Calculated properties

- (101) surface of α-cristobalite SiO2 with 4.9 Q³ silanols/nm², band of the O-H stretch of OH bonded to Si (one mode per cell) at the reacting site after the step Ru(chd)(CO)3 → Ru(chd)(CO)2* + CO (chd = 1,3-cyclohexadiene), cell area 1.6 nm²: r2SCAN+rVV10 (remark: not checked against measurements; the product may have lower forms) integrated IR absorption intensity per cell, polarised along the surface normal 13 km/mol
- pristine m-HfO2(-111) surface, band of the antisymmetric Mo-F stretch of F bonded to Hf and Mo (one mode per cell) at the reacting site after the step MoF6 → MoF5* + F*, cell area 1.3 nm²: DFT-PBEsol (remark: not checked against measurements; other bonds also changed, which the equation doesn't show; the product may have lower forms; less sure, as it couples to atoms that were held; rough, from few k-points) total in-plane IR intensity per cell (both components added) 91 km/mol
- hydrogen-terminated silicon (100)-(2×1) with one hydrogen atom at each end of every dimer, band of the C-H stretch of CH bonded to two C and Hf (8 modes per cell) at the reacting site after the step Si-H* + Hf(MeCp)2Me(OMe) → Si-Hf(MeCp)2(OMe)* + CH4, cell area 1.2 nm²: r2SCAN+rVV10 (remark: not checked against measurements; the product may have lower forms) integrated IR absorption intensity per cell, polarised along the surface normal 3.4 km/mol
- amorphous Si3N4 with 4.3 NH2/nm² and 4.3 NH/nm², band of the antisymmetric N-C stretch of CH3 bonded to N (mixed with the rock of CH3 bonded to N; the lower in wavenumber of 2 such; one mode per cell) at the reacting site after the step N-H* + Hf(NMe2)4 → N-Hf(NMe2)3* + HNMe2, cell area 1.2 nm²: r2SCAN+rVV10 (remark: not checked against measurements; one small patch, and a learned potential made the glass; the product may have lower forms) integrated IR absorption intensity per cell, polarised along the surface normal 0.9 km/mol
- bare Ir(111), band of the bend of IrH bonded to 9 Ir (the higher in wavenumber of 2 such; one mode per cell) at the reacting site before the step Me* + H* → CH4 (earlier: CH4 dissociates at a bond to H), 1.0 nm² cell: DFT-PBEsol (remark: not checked against measurements) integrated IR absorption intensity per cell, polarised along the surface normal 0.1 km/mol
- bare (110)-oriented Mo, band of the antisymmetric W-Cl stretch of Cl bonded to Mo and W (one mode per cell) at the reacting site before the step WCl4* → WCl3* + Cl* (earlier: WCl5 dissociates at its bond to Cl), cell area 1.1 nm²: DFT-PBEsol (remark: not checked against measurements) integrated IR absorption intensity per cell, polarised along the surface normal 0.1 km/mol
- hydrogen-terminated germanium (100)-(2×1) with one hydrogen atom at each end of every dimer, band of the antisymmetric C-H stretch of CH3 bonded to N (2 modes per cell) at the reacting site after the step Ge-H* + SiMe3(NMe2) → Ge-NMe2* + SiHMe3, cell area 1.3 nm²: DFT-PBEsol (remark: not checked against measurements; the product may have lower forms) integrated IR absorption intensity per cell, polarised along the surface normal 8.4 km/mol
- bare (0001)-oriented Ru, band of the bend of CH bonded to two C and Ru (the 6th highest in wavenumber of 7 such; 3 modes per cell) at the reacting site after the step C5H5* → C5H4* + H* (earlier: Cp is adsorbed alone), cell area 1.0 nm²: DFT-PBEsol (remark: not checked against measurements; the product may have lower forms) integrated IR absorption intensity per cell, polarised along the surface normal 21 km/mol
- a-InGaZnO4 terminated by OH at an areal density of 6.9 nm⁻², band of the symmetric N-C stretch of CH2 bonded to C and N (mixed with the N-Si stretch of SiH2 bonded to N and O; rock of CH3 bonded to C; the lower in wavenumber of 2 such; one mode per cell) at the reacting site before the step O-H* + O-SiH2(NEt2)* → (O)2SiH2* + HNEt2 (earlier: SiH2(NEt2)2 binds at O-H and loses NEt2 as HNEt2), cell area 1.2 nm²: r2SCAN+rVV10 (remark: not checked against measurements; one small patch, and a learned potential made the glass) integrated IR absorption intensity per cell, polarised along the surface normal 0.5 km/mol
- clean Si0.5Ge0.5(001) (2 × 1), band of the bend of SiH bonded to two Cl and Si (the higher in wavenumber of 2 such; one mode per cell) at the reacting site after the step SiH2Cl2(g) → SiHCl2* + H* (at the two atoms of one dimer (bare Si and bare Si)), cell area 2.5 nm²: r2SCAN+rVV10 (remark: not checked against measurements; the product may have lower forms) integrated IR absorption intensity per cell, polarised along the surface normal 1.0 km/mol
- AlN(10-10) slab with a single H adsorbed on every top-layer N and a single NH2 on every top-layer Al, band of the rock of NH2 bonded to Al (mixed with the wag of NH2 bonded to Al and Hf; the higher in wavenumber of 2 such; 2 modes per cell) at the reacting site before the step N-H* + N-Hf(NH2)3* → (N)2Hf(NH2)2* + NH3 (earlier: HfCl4 binds at N-H and loses Cl as HCl, then NH3 replaces the grafted group's Cl with NH2, releasing HCl (three times)), cell area 0.9 nm²: r2SCAN+rVV10 (remark: not checked against measurements) integrated IR absorption intensity per cell, polarised along the surface normal 2.0 km/mol